Computed values

Sn2CuMnS6 (Pm, monoclinic)
functional: rev-vdW-DF2
density: 4.000 g cm⁻³
mean NN distance: 2.391 Å
a-axis length: 7.057 Å
lattice parameter b: 3.648 Å
lattice constant c: 9.037 Å
conventional unit cell angle β: 101.9 °